{"compound": "CsCdAs", "space_group": "P4/nmm", "system": "(100) surface plane, 9.2 Å slab", "method": "DFT-LDA", "ionization potential [eV]": 2.8}
{"compound": "YScIn₂N₄", "space_group": "P4mm", "system": "(110) surface plane, 9.4 Å slab", "method": "DFT (PBEsol)", "ionization potential [eV]": 3.9}
{"compound": "MoTlOI4", "space_group": "C2", "system": "sheet, 2 layers", "method": "r2SCAN+rVV10", "remark": "not the ground state", "ionization potential [eV]": 5.7}
{"compound": "RbPbTlBr6", "space_group": "P312", "system": "(11-20) surface, 11.3 Å film", "method": "r2SCAN meta-GGA", "ionization potential [eV]": 6.9}